| Crystal | Space group | experimental value | Method | Result |
|---|---|---|---|---|
| manganous bromide (MnBr2) | R-3m, No. 166 | MnBr2 (hexagonal, P-3m1): density 4.38 g/cm³ | r2SCAN+U+rVV10 | ρ 4.41 g cm⁻³ |
| Ba3ScInN4 | P-1 | - | r²SCAN | ρ 4.95 g cm⁻³; energy relative to the most stable decomposition products 117 meV per atom; cohesive energy (E_coh) 4.40 eV atom⁻¹; Fermi-level density of states 0.16 per eV per atom |
| K5BaNb6O18 | P-3m1, No. 164 | - | r²SCAN | ρ 5.03 g cm⁻³; energy relative to the most stable decomposition products 0 meV per atom; cohesive energy (E_coh) 6.05 eV atom⁻¹; Fermi-level density of states 0.15 per eV per atom |
| Cu2Ga2O5 | Pna21 | - | r²SCAN | ρ 6.41 g cm⁻³; energy relative to the most stable decomposition products 67 meV per atom; cohesive energy (E_coh) 4.51 eV atom⁻¹ |
| BaWF8 | P4nc | - | r²SCAN | ρ 5.53 g cm⁻³; energy relative to the most stable decomposition products 9 meV per atom; cohesive energy (E_coh) 4.97 eV atom⁻¹ |
| SrSc2IrO6 | Pnma, No. 62 | - | r²SCAN | ρ 6.19 g cm⁻³; energy relative to the most stable decomposition products 116 meV per atom; cohesive energy (E_coh) 6.16 eV atom⁻¹ |
| MnNi6Ge | Fm-3m | - | r²SCAN | ρ 8.95 g cm⁻³; energy relative to the most stable decomposition products 27 meV per atom; cohesive energy (E_coh) 4.58 eV atom⁻¹; Fermi-level density of states 0.53 per eV per atom |
| barium dicarbide (BaC2) | Cmce, No. 64 | BaC2 (tetragonal, I4/mmm): density 3.895 g/cm³ (X-ray) | r²SCAN | ρ 3.86 g cm⁻³; energy relative to the most stable decomposition products 50 meV per atom; cohesive energy (E_coh) 5.84 eV atom⁻¹ |
| Ni2GeTe5 | P63/mmc, No. 194 | - | r2SCAN+rVV10 | ρ 7.22 g cm⁻³; energy relative to the most stable decomposition products 93 meV per atom; cohesive energy (E_coh) 3.41 eV atom⁻¹; Fermi-level density of states 0.51 per eV per atom |
| CaAl5P3 | Pm, No. 6 | - | r²SCAN | ρ 2.49 g cm⁻³; energy relative to the most stable decomposition products 166 meV per atom; cohesive energy (E_coh) 3.86 eV atom⁻¹; Fermi-level density of states 0.15 per eV per atom |
| Sr3LaWN5 | P1, No. 1 | - | r²SCAN | ρ 6.47 g cm⁻³; energy relative to the most stable decomposition products 162 meV per atom; cohesive energy (E_coh) 5.21 eV atom⁻¹ |
| AgZnBSe3 | P21, No. 4 | - | r2SCAN+rVV10 | ρ 5.78 g cm⁻³; energy relative to the most stable decomposition products 40 meV per atom; cohesive energy (E_coh) 3.56 eV atom⁻¹ |
| NiTe3 | R-3 | - | r2SCAN+rVV10 | ρ 7.49 g cm⁻³; cohesive energy (E_coh) 3.21 eV atom⁻¹; Fermi-level density of states 0.588 per eV per atom |
| Zr3N | Im-3, No. 204 | - | r²SCAN | ρ 6.34 g cm⁻³; energy relative to the most stable decomposition products 225 meV per atom; cohesive energy (E_coh) 6.28 eV atom⁻¹; Fermi-level density of states 0.74 per eV per atom |
| TaGaC | Cmce, No. 64 | - | r²SCAN | ρ 10.39 g cm⁻³; energy relative to the most stable decomposition products 46 meV per atom; cohesive energy (E_coh) 6.55 eV atom⁻¹; Fermi-level density of states 0.26 per eV per atom |
| FePdSb2 | P-3m1, No. 164 | - | r2SCAN+rVV10 | ρ 8.55 g cm⁻³; energy relative to the most stable decomposition products 119 meV per atom; cohesive energy (E_coh) 3.89 eV atom⁻¹; Fermi-level density of states 0.57 per eV per atom |